Calculations on the Sb_N defect in beta-Si3N4 (charge -1, spin 1/2, on the N site with 3 Si at a mean 1.74 Å, about Cs symmetry, nucleus: N with 3 Si at 1.76 to 1.77 Å, 2.36 Å from the atom with the most spin) with r²SCAN on HSE06 geometries (remark: this charge is never the stable one; in a test radical the isotropic part was over 25% off the all-electron value) yield an isotropic part of the nitrogen-14 hyperfine tensor of 7.04 MHz and a ¹⁴N anisotropic hyperfine constant b (A∥ = a + 2b) of 1.55 MHz.
With r²SCAN on HSE06 geometries, we obtain for the H_i–V_N center in hexagonal BN (at the measured lattice, charge +1, spin 1/2, about Cs symmetry, nucleus: N with 3 B at 1.39 to 1.47 Å, 1.39 Å from the atom with the most spin, mean of 2 alike) (remark: this charge is never the stable one; in a test radical the isotropic part was over 25% off the all-electron value) an isotropic part of the nitrogen-14 hyperfine tensor of 10.5 MHz and a ¹⁴N anisotropic hyperfine constant b (A∥ = a + 2b) of 2.06 MHz.
With DD-PBE0 on HSE06 geometries, we obtain for interstitial C next to interstitial N in diamond cubic Si (space group Fd-3m) (charge 0, spin 1/2, about Cs symmetry, nucleus: N with 3 Si at 1.72 to 1.77 Å, part of the defect, 2.56 Å from the atom with the most spin) an isotropic part of the nitrogen-14 hyperfine tensor of -0.79 MHz, a ¹⁴N anisotropic hyperfine constant b (A∥ = a + 2b) of 0.18 MHz, a CQ(¹⁴N) of -1.84 MHz and a spin-up minus spin-down electron count in the atom's Voronoi cell of -0.001 electrons.
With r²SCAN on HSE06 geometries, we obtain for the Li_Ga defect in GaN (charge 0, spin 1, about Cs symmetry, nucleus: N with 3 Ga at 1.89 to 1.91 Å and 1 Li at 1.91 Å, 3.4 Å from the atom with the most spin, mean of 2 alike) (remark: in a test radical the isotropic part was over 25% off the all-electron value) an isotropic part of the nitrogen-14 hyperfine tensor of 3.69 MHz and a ¹⁴N anisotropic hyperfine constant b (A∥ = a + 2b) of 1.94 MHz.
Calculations on N on Al's site in wurtzite AlN (space group P63mc) (charge -1, spin 1/2, about Cs symmetry, nucleus: N with 4 Al at 1.80 to 2.22 Å, 2.7 Å from the atom with the most spin) with r²SCAN on HSE06 geometries (remark: in a test radical the isotropic part was over 25% off the all-electron value) yield an isotropic part of the nitrogen-14 hyperfine tensor of 3.37 MHz and a ¹⁴N anisotropic hyperfine constant b (A∥ = a + 2b) of 1.77 MHz.
Calculations on the N_O–Ge_In center in bixbyite In2O3 (space group Ia-3) (charge +1, spin 1/2, on the In site with 6 O at a mean 2.18 Å, about C1 symmetry, nucleus: N with 1 Ge at 1.96 Å and 3 In at 2.21 to 2.50 Å, part of the defect and with the most spin) with r²SCAN on HSE06 geometries (remark: this charge is never the stable one; in a test radical the isotropic part was over 25% off the all-electron value) yield an isotropic part of the nitrogen-14 hyperfine tensor of 51.5 MHz and a ¹⁴N anisotropic hyperfine constant b (A∥ = a + 2b) of 36.7 MHz.
With DD-PBE0 on HSE06 geometries, we obtain for the Sn_Si defect in sinoite (Si2N2O) (charge -1, spin 1/2, about C1 symmetry, nucleus: N with 2 Si at 1.66 Å and 1 Sn at 2.07 Å, 2.07 Å from the atom with the most spin) (remark: this charge is never the stable one) an isotropic part of the nitrogen-14 hyperfine tensor of 55.0 MHz, a ¹⁴N anisotropic hyperfine constant b (A∥ = a + 2b) of 7.61 MHz, a CQ(¹⁴N) of -1.81 MHz and a spin-up minus spin-down electron count in the atom's Voronoi cell of 0.157 electrons.